HSE06 run on Zr4PtAg (P4/mmm), neutral Ag-on-Zr antisite (14-fold site), 24-atom cell finished: electronic DOS in a window of about ±0.4 eV centered on the Fermi energy = 0.584 states/eV per atom